Simulation summary

Q: What does rev-vdW-DF2 give for the reaction Ru(CH2CHCHCH2)(PhEt)* → Ru(cyclo[C(CHCH3)CHCHCHCHCH])(CH2CHCHCH2)* + H* on Ru(0001) precovered with 7.5 NH per nm² (1.59 nm² cell, PhEt: ethylbenzene) (remark: this method missed its lab check on clean surfaces' barriers)?
A: The intrinsic activation energy of the surface step, from the adsorbed reactant is 0.65 eV, the transition-state energy referenced to the vapor-phase reactant is -0.45 eV and the transition-state destabilization relative to the clean surface, both energies referenced to the gas (positive = less stable) is 2.48 eV.